Simulation summary

Task: estimate the r2SCAN+rVV10 result for the reaction [C6H5N]H* + Hf(MeCp)2Me(OMe) → [C6H5N]Hf(MeCp)2(OMe)* + CH4 (Hf(MeCp)2Me(OMe) = methoxo(methyl)bis(methylcyclopentadienyl)hafnium) at a full inhibitor layer of aniline (bound by aniline → C6H6N* + ½ H2; 2.0 per nm²) on bare W(110) (1.48 nm² cell) (remark: not checked against measurements).
Answer: energy of the adsorbed products relative to the separated reactants -2.03 eV and overall energy change of reaction from isolated reactants to isolated products -1.76 eV

Q: What does RPBE ΔSCF on r2SCAN+rVV10 geometries give for a surface Si atom (bonded to 4 Ni and Si, and to Ge of the adsorbate; 0.1 Å above the adsorbate-free surface's top heavy atom) beside reacted GeH4 (split into GeH3 (on Ni and Si) and H (on Si)) on clean NiSi(010) slab (Miller indices referred to the Pnma cell with b shortest) (0.89 nm⁻² coverage) (remark: its lab check passed, but had no case like this; the thin slab distorts; the surface is metastable, as it has a lower form; other products may be lower)?
A: The Si 2p3/2 XPS peak position on a Fermi-referenced binding-energy scale calibrated with one measured line is 99.45 eV and the Si 2p3/2 BE shift from the substrate signal is -0.22 eV.

Task: estimate the r2SCAN+rVV10//rev-vdW-DF2 result for AlH2F adsorbed on Ru(0001) (remark: the same calculation in rev-vdW-DF2 missed its lab check).
Answer: E_ads (negative if bound) -4.02 eV and E_f [reference phases: Al(s), HF(g), H2(g)] -4.35 eV

Q: What does DFT (r2SCAN) give for an O atom (bonded to 1 In and 2 Ga; 2.75 Å from the defect) at an O vacancy (charge 0; the missing O was bonded to 3 In; nearest metals In at 1.8 Å, In at 2.0 Å, In at 2.0 Å, Ga at 3.2 Å and In at 3.6 Å) in amorphous In-Ga-O with In:Ga = 1:1 (remark: not checked against measurements; a learned potential made the glass; with the core hole its sign may differ)?
A: The initial-state chemical shift of the O 1s binding energy from its mean in the defect-free film is 0.51 eV and the initial-state ΔBE(O 1s) vs. the same atom without the defect is 0.13 eV.

Q: What does DFT-PBEsol give for a (001) superlattice of rutile TiO2 and GeO2 (1 and 3 cation planes in turn, stress-free, space group Cmmm, the ideal rutile cell's axes a ≤ b, single domain at 0 K and fixed strain) (remark: the same calculation in r2SCAN+rVV10 missed its lab check; undoped rutile TiO2 comes out much too soft)?
A: The out-of-plane dielectric constant between fields of ±1 MV/cm is 19.4, the induced polarization P_ind (1 MV/cm, E ⊥ layers) is 1.63 μC/cm² and the energy storage density at 1 MV/cm perpendicular to the layers is 0.81 J/cm³.

Q: What does PBE0-D3(BJ)//ωB97X-D3(BJ) give for the gas-phase reaction WCl5 + SiH(OSiH3)3 → W(Si(OSiH3)3)Cl4 + HCl (second reactant: a molecular model of a hydride; surface modeled: silica) (remark: not checked against measurements; another of the model's groups binds in the highest saddle, which may lie too low; strong spin-orbit coupling is left out)?
A: The enthalpy of activation at 298 K (doublet pathway, from separated reactants) is 82.6 kJ mol⁻¹.

Q: What does DFT (r2SCAN) give for F in place of O in a stack of (010) monoclinic HfO2 between (111) Pt electrodes (in the m-HfO2 dielectric, 9.7 Å from the terminating plane of the electrode at interface 1, first shell of 3 Hf, density per area 9.4×10¹³ cm⁻²) (remark: one site in one model; not checked against measurements)?
A: The ΔE_f at the gate-electrode Fermi level, F2 and O2 molecules as references is -0.44 eV.

Q: What does PBE0-D3(BJ)//ωB97X-D3(BJ) give for the PF3⁺ + Fe(PF3)2 + 2e⁻ fragmentation channel of gas-phase Fe(PF3)3 under electron impact (remark: not checked against measurements)?
A: The 0 K thermochemical threshold energy is 12.83 eV.

Task: estimate the r2SCAN+rVV10 result for an adatom of W on free-standing monolayer 2H-WSe2 (remark: the same atoms are lower as another defect; such values missed their lab check).
Answer: transition level ε(2+/+) measured from the VBM -0.55 eV, transition level ε(2+/+) measured down from the CBM 2.25 eV, ε(+2/+1) − E_vac -5.89 eV, transition level ε(+/0) measured from the VBM 0.37 eV, transition level ε(+/0) measured down from the CBM 1.33 eV and ε(+1/0) − E_vac -4.98 eV

Task: estimate the ωB97M-V/SMD//B3LYP-D4 result for the fifth transition state in the aqueous cleavage of the Si-N bond of Si(NHSiH3)2F-NHSiH3 (a cluster model of silicon nitride) by HF with H3PO4 (3 further explicit waters, etchant at 1 mol/L, its parts already together, associative path; at this point: Si-N breaks).
Answer: Wiberg bond index of the Si–N bond to the leaving group 0.07, intrinsic atomic orbital (IAO) charge on the Si center 1.90 e and q_IAO(leaving N) -1.02 e

Task: estimate the r2SCAN with HSE06 band edges result for manganese at the zinc position in zincite (OZn) (optimal growth conditions for doping, Mn at -0.78 eV and Zn at -0.1 eV on a chemical-potential scale where the pure elements are 0) (remark: an unsure finite-size correction; not checked against measurements).
Answer: charge-state +3 formation energy (E_F at the VB maximum) -2.13 eV

Task: estimate the rev-vdW-DF2 result for the reaction C5H6* → C5H5* + H* on the Si-terminated NiSi2(111) surface (remark: not checked against measurements).
Answer: surface reaction energy ΔE, each adsorbate in its own cell 0.36 eV